Computed values

Task: estimate the SCAN result for Al2 Mg5 Ti1 (C222, No. 21) (remark: doubtful: it includes the strain energy of another functional's geometry).
Answer: mixing energy relative to Ti3Al and Mg3Al in the I4/mmm structure 27.84 meV per atom